{"formula": "tetragonal Pb2AlNbO6", "sg": "P4/mmm, tetragonal", "xc": "MACE-MPA-0 (machine-learned potential)", "bulk modulus B [GPa]": 166}
{"formula": "GaInSb2", "sg": "P3m1", "xc": "PET-OMat-S (machine-learned potential)", "bulk modulus B [GPa]": 39}
{"formula": "Au (gold)", "xc": "revPBE", "bulk modulus B [GPa]": 126, "lab value": "bulk modulus 173 GPa (fcc)"}
{"formula": "Ga3AlP3Sb", "sg": "Pmm2", "xc": "GFN1-xTB (tight binding)", "bulk modulus B [GPa]": 67}
{"formula": "trigonal TaSi4C5", "sg": "P3m1, trigonal", "xc": "PET-OMat-S (machine-learned potential)", "bulk modulus B [GPa]": 201}
{"formula": "monoclinic ZrTaWSi6", "sg": "P2, monoclinic", "xc": "PET-OMAD-S (machine-learned potential)", "bulk modulus B [GPa]": 169}
{"formula": "rhombohedral In2CoNiBi2", "sg": "R3m, rhombohedral", "xc": "PET-OMat-S (machine-learned potential)", "bulk modulus B [GPa]": 69}
{"formula": "rock salt zinc sulfide", "xc": "PET-OMAD-S (machine-learned potential)", "bulk modulus B [GPa]": 88, "lab value": "bulk modulus 103.6 GPa (6-coordinate, high-pressure phase)"}
{"formula": "rhombohedral ordered In0.6Sc0.4N", "sg": "R-3m, rhombohedral", "xc": "PBEsol", "bulk modulus B [GPa]": 189}
{"formula": "tetragonal CdSc2S4", "sg": "I-4, tetragonal", "xc": "PET-OMAD-S+D3(BJ) (machine-learned potential)", "bulk modulus B [GPa]": 27}
{"formula": "rhombohedral RuNiGe4", "sg": "R-3m, rhombohedral", "xc": "MACE-MPA-0 (machine-learned potential)", "bulk modulus B [GPa]": 122}
{"formula": "hexagonal AgH (silver hydride)", "sg": "P63mc, hexagonal", "xc": "LDA", "bulk modulus B [GPa]": 114}
{"formula": "WCuAl4", "sg": "Cmme", "xc": "PET-MAD-S 1.6 (machine-learned potential)", "bulk modulus B [GPa]": 100}
{"formula": "monoclinic Pb2YTaS6", "sg": "C2/m, monoclinic", "xc": "SevenNet-l3i5 (machine-learned potential)", "bulk modulus B [GPa]": 63}
{"formula": "orthorhombic Fe2PtNi", "sg": "Pmmm, orthorhombic", "xc": "SevenNet-l3i5 (machine-learned potential)", "remark": "doubtful: it relaxed to a cell whose proportions differ from the given one's by over 8%", "bulk modulus B [GPa]": 169}
{"formula": "galena (lead sulfide)", "xc": "rVV10", "bulk modulus B [GPa]": 55, "lab value": "bulk modulus 62 GPa (298 K, adiabatic)"}